Calculated properties

| Formula | Symmetry | Theory | Theoretical electronic band gap [eV] |
|---|---|---|---|
| Cs₂RbBr₃ | Immm, orthorhombic | r2SCAN+rVV10 | 4.8 |